Cl3 Li1 Zn1 [C2/m] | rVV10 | volume 22.5 Å³ per atom